Ti2HfC3 in Immm by DFT-LDA → volume 11 Å³ per atom